formula & space group & case & measured & method & remark & result \\
\hline
free-standing fluorite-type CeO$_{2}$ (Fm-3m) nanosheet with (110) faces and 12 cation layers & - & unpassivated & - & one-shot HSE06 on r²SCAN+rVV10 orbitals and geometries & not checked against measurements; one-shot gaps come out too wide in this compound; the k-mesh can miss a band edge & electron affinity E$_{vac}$ − E$_{C}$ (avg. of both sides) 1.60 eV; theoretical E$_{g}$ (counting any surface states) 4.1 eV \\
diamond cubic Si & Fd-3m & Au on Si's site next to interstitial O, charge +1, Cs symmetry, local vibrational mode: the 2nd highest of 2, mostly of atoms other than the defect's O & - & r²SCAN & - & harmonic vibrational wavenumber 605 cm^-1; vibrational wavenumber in the harmonic approximation using a cell with 64 sites and a single k point 602 cm^-1; harmonic vibrational frequency with ¹⁸O substituted for ¹⁶O at the defect O atom 603 cm^-1 \\
bare Cu(111) substrate & - & ordered monolayer of the alkyne C14H26 (R-C≡CH → RCC* + ½ H2, R = dodecyl), molecules packed at 5.21 per nm², 2 to a cell & - & r²SCAN+rVV10 on rev-vdW-DF2 geometries & this kind of calculation missed its lab check; such changes were mostly too negative & work function shift ΔΦ on coating -2.02 eV \\
bare W(100) & - & one impact of a neutral 8 eV He atom, incident along the normal, on a line that passes 1.19 Å from W at the top and 1.11 Å from W 1.5 Å below the top, slab at 0 K, depths below the host's highest atom, negative above it & - & r²SCAN molecular dynamics & one trajectory, not a mean & projectile kinetic energy at 0.7 fs 7.96 eV; projectile kinetic energy at 4 fs 7.86 eV; projectile kinetic energy at 7.3 fs 7.62 eV; projectile kinetic energy at 10.8 fs 6.90 eV; projectile kinetic energy at 14.7 fs 4.01 eV; projectile kinetic energy at 19.4 fs 4.24 eV \\
2H-MoSe$_{2}$ & - & Ni interstitial defect & - & r²SCAN+rVV10 & - & Bader charge of the Ni atom in charge state +1 0.33 e; Bader charge of the Ni atom in charge state 0 0.24 e \\
atomic O adsorbed on Mo(110) precovered with 6.8 O per nm² & - & 1.75 nm² cell & - & rev-vdW-DF2 & this method missed its lab check on clean surfaces; the clean surface's cell may differ in width & adsorption energy penalty vs. the clean surface (positive = weaker binding) 0.39 eV \\
anatase (TiO$_{2}$) & - & Sc substitutional on Ti & - & DD-RSH-CAM & - & shortest Sc–O bond length, q = -1 2.04 Å; scandium displacement from the lattice site in the -1 charge state 0.00 Å \\
InGaZnO$_{4}$ in the amorphous phase & - & O atom (bonded to 1 In, 1 Ga and 1 Zn at 1.82 to 2.13 Å), quenched sample no. 4, free of defects & - & r²SCAN with semicore states & such values missed their lab check; a learned potential made the glass & ¹⁷O quadrupolar coupling constant C_Q 5.10 MHz \\
H-terminated Si(001)-(2×1) except at the reaction site & - & reaction SiHCl3(g) → SiCl3* + H* (dissociative adsorption; SiCl3 goes to the Si atom and H to the Ge atom) at the two atoms of one dimer (bare Si and bare Ge), 2.36 nm² surface cell & - & transition-state theory on RPBE//r²SCAN+rVV10 & r2SCAN+rVV10 missed its lab check on barriers & log10(rate/s⁻¹) per free site from the gas at 1 Torr, 400 °C -6.5; log10(rate/s⁻¹) per free site from the gas at 1 Torr, 600 °C -4.6; log10(rate/s⁻¹) per free site from the gas at 1 Torr, 800 °C -3.5; log10(rate/s⁻¹) per free site from the gas at 1 Torr, 1000 °C -2.6 \\
Si substituting for Ni at the Σ9 (221)[1-10] symmetric tilt grain boundary in CsCl-type NiAl & - & 1.35 solute atoms per nm² & - & GGA-PBEsol & not checked against measurements; a lower structure may exist & E$_{seg}$ at the most stable site vs. the same site type in bulk NiAl (negative if bound) -1.64 eV \\
interstitial O in a stack of orthorhombic Hf0.5Zr0.5O2 between W(001) electrodes with 6.0 more O per nm² & - & 7.1 Å from the electrode's outer plane at interface 1, in the orthorhombic Hf0.5Zr0.5O2, 7.5×10¹³ per cm² & - & LAK & one site in one model; the defect moves or rebonds away from this site; includes a wider rearrangement of the stack; a lone defect's would differ; far spins add noise; only one void was searched; not checked against measurements & formation energy at the metal gate Fermi level, chemical potential from O$_{2}$ molecules -4.14 eV \\
t-Hf$_{0.5}$Zr$_{0.5}$O$_{2}$ (110) slab in vacuum (P42/nmc, 5 cation layers) & - & indices based on a 3.6 × 3.6 × 5.2 Å unit cell, layered Hf/Zr ordering, bare surfaces & - & LDA on r²SCAN+rVV10 geometries & not checked against measurements & relative energy of the parent bulk polymorph, referenced to bulk monoclinic P21/c 84.7 meV per cation \\
α-Al2O3 & R-3c & P on Al's site, charge -1, spin 1/2, about C3 symmetry, nucleus: Al with 6 O at 1.79 to 2.06 Å, 2.96 Å from the atom with the most spin, mean of 3 alike & - & r²SCAN on HSE06 geometries & the isotropic part lacks core polarization & isotropic hyperfine parameter a for ²⁷Al 3.22 MHz; axial part b of the aluminum-27 hyperfine interaction (A∥ = A$_{iso}$ + 2b) 0.63 MHz \\
Si–C bond cleavage by aqueous F⁻ in the low-k organosilicate cluster model Si(OSiH$_{3}$)$_{2}$(OH)-CH$_{3}$ & - & extra explicit waters: 3, etchant: 1 M, mechanism: associative & - & LC-ωPBE-D3(BJ)/SMD//B3LYP-D4 & this method missed its lab check & Gibbs free energy barrier at 25 °C (largest rise from the reactants or any preceding minimum) 184.7 kJ mol⁻¹; log10(k$_{Eyring}$/s⁻¹) per bond at 25 °C with 1 mol/L etchant -19.6 \\
polar orthorhombic (Pca21) HfO2 with Gd on 12.5% of the cation sites and compensating vacancies on 3.12% of the O sites & - & (111) film at +2% biaxial strain, one quasi-random Hf28Gd4O62 cell, single domain, axis 1 the long one and 3 along the polarization as counted from fluorite & - & r²SCAN & not checked against measurements; the polar phase is strongly distorted; functionals disagree widely & e33 piezoelectric coefficient -0.06 C/m² \\
the gas-phase dissociation WH3⁺ (rearranged) → WH2 + H⁺ & - & - & - & ωB97M-V//ωB97X-D3(BJ) & not checked against measurements; a ground state's spin is unsure & dissociation energy at 0 K 7.76 eV \\
gas-phase dipolar dissociation e⁻ + Fe(CO)$_{3}$(N$_{2}$) → Fe(CO)$_{2}$(N$_{2}$)⁻ + CO⁺ + e⁻ & - & - & - & ωB97M-V//ωB97X-D3(BJ) & not checked against measurements; the double hybrid and the other functionals disagree; spin-contaminated & minimum energy thermochemically required for the reaction at 0 K 14.49 eV \\
splitting of chemisorbed NbBr$_{2}$ into adsorbed NbBr and a bromine adatom on Si-terminated NbSi$_{2}$(10-12) & - & - & - & r²SCAN+rVV10//rev-vdW-DF2 & the same calculation in rev-vdW-DF2 missed its lab check; the surface itself rearranges & forward activation barrier from the adsorbed reactant 0.32 eV \\
clean amorphous HfO$_{2}$ surface & - & reaction HfCl4 → HfCl3* + Cl* (dissociative adsorption), 1.19 nm² supercell & - & r²SCAN+rVV10 & this method missed its lab check on barriers; a lower path may exist; one patch of a glass that a learned potential made & reaction barrier with respect to the adsorbed initial state 0.50 eV; transition-state energy relative to the separated reactants -2.32 eV; reverse barrier 0.31 eV \\
rutile-type TiO$_{2}$ with 2 Ge substituted for Ti per 8 formula units & - & single SQS, zero stress, space group Cm, ideal rutile axes with a ≤ b & - & r²SCAN+rVV10 & not checked against measurements; functionals disagree on whether it's polar; undoped rutile TiO2 comes out much too soft; includes local shifts around the defects & average Ti polar off-centering along a 0.000 Å; mean polar off-centring of titanium along the b axis 0.000 Å; average polar shift of Ti in the c direction 0.000 Å; point-charge polarization with formal ionic charges 0.6 μC cm⁻² \\
the reaction SiH4* + F* → SiH3* + HF* on Si-terminated Mo3Si(110) & - & - & - & rev-vdW-DF2 & this method missed its lab check & barrier height from the separately adsorbed reactants 1.66 eV \\
gas-phase dissociation Te(OH)(OMe) → Te(OH) + OCH3 & - & - & - & CCSD(T)//ωB97X-D3(BJ) & not checked against measurements & bond dissociation energy at 0 K 2.45 eV \\
gas-phase reaction BMe2(OtBu) → BMe2(OH) + Me2C=CH2 & - & - & - & CCSD(T)//PBE0-D3(BJ) & not checked against measurements & ΔH_298K for the reaction 49.1 kJ mol⁻¹ \\
the reaction CCHCHC* + O* → CCHCC* + OH* on Rh(211) & - & - & - & optB88-vdW//rev-vdW-DF2 & not checked against measurements & energy change of the surface reaction, each species adsorbed on its own 0.57 eV \\
gaseous cyclo[C(CHCH2)CHCHCHCHCH] & - & N$_{2}$ bath gas at 100 Pa, reactant at 10 Pa & - & unimolecular rate theory on ωB97M-V//PBE0-D3(BJ) & this method missed its lab check on main-group rates; faster routes may be missing & upper-limit log10 k$_{tot}$ (k$_{tot}$ in s⁻¹), single-step unimolecular dissociation, all channels, 100 °C -42.8; upper-limit log10 k$_{tot}$ (k$_{tot}$ in s⁻¹), single-step unimolecular dissociation, all channels, 200 °C -30.2; upper-limit log10 k$_{tot}$ (k$_{tot}$ in s⁻¹), single-step unimolecular dissociation, all channels, 300 °C -21.9; upper-limit log10 k$_{tot}$ (k$_{tot}$ in s⁻¹), single-step unimolecular dissociation, all channels, 400 °C -16.1 \\
parallel bilayer of CdI2-type CaCl2 on InSe in AbbA CaB stacking & - & stacking order: bottom → top, anions: uppercase, in-plane lattices: strained to match & - & rev-vdW-DF2 & not checked against measurements & theoretical E$_{g}$ 1.5 eV \\
gas-phase protolysis MoH2Cp2 + HCl → MoHCp2Cl + H2 & - & - & - & r²SCAN-D4//ωB97X-D3(BJ) & the same calculation in ωB97M-V missed its lab check on transition metals' reaction enthalpies & 298 K reaction enthalpy -55.1 kJ mol⁻¹ \\
rock-salt VC & - & - & formation enthalpy = -100.8 kJ/mol (cubic, 298 K) & RPBE//rev-vdW-DF2 & not checked against measurements & E$_{form}$ -0.4 eV atom⁻¹ \\
clean ruthenium (0001) surface & - & (1-ethyl-1,4-cyclohexadiene)(ethylbenzene)ruthenium adsorbed on a full inhibitor layer of trimethoxy(propyl)silane (bound by Si(nPr)(OMe)3 → SiC6H15O3* + ½ H2; 1.9 per nm²), 1.57 nm² supercell & - & r²SCAN+rVV10 & not checked against measurements & adsorption energy for molecular (undissociated) adsorption, negative if favorable -0.86 eV \\
CH$_{2}$C(CH$_{2}$)NCCH$_{2}$ on Al-terminated θ-CuAl$_{2}$(001) & - & - & - & rev-vdW-DF2 & the surface itself rearranges & nearest-neighbour C_ads–Al_surf distance 2.00 Å; nearest-neighbour N_ads–Al_surf distance 1.92 Å; largest C-C bond length inside the adsorbate 1.46 Å; longest C-N bond length in the adsorbate 1.45 Å \\
Cs & P6$_{3}$/mmc & - & - & RPBE + Boltzmann transport with electron-phonon scattering & the same calculation in r2SCAN missed its lab check on Hall coefficients for a constant mean free path & low-field ordinary Hall constant at 295 K for a field applied along the a direction (positive if hole-like) -8.17 ×10⁻¹⁰ m³/C; low-field ordinary R$_{H}$ (295 K, H ∥ c) -7.06 ×10⁻¹⁰ m³/C; directionally averaged low-field Hall coefficient R$_{0}$ at T = 295 K -7.80 ×10⁻¹⁰ m³/C; lattice-scattering-limited Hall mobility at 295 K based on averages over directions 30 cm²/(V s) \\
WC & P-6m2 & isolated 0.44 nm thick (11-20) slab, 3-layer slab & - & r²SCAN & magnetic here, unlike the bulk, perhaps spuriously; functionals differ widely on its moments; another spin state competes & maximum magnetic moment per atomic site 0.22 Bohr magnetons; lowest signed atom-resolved magnetic moment (positive along the largest moment) -0.03 Bohr magnetons; net total of the atom-resolved magnetic moments (6-atom cell) 0.44 Bohr magnetons \\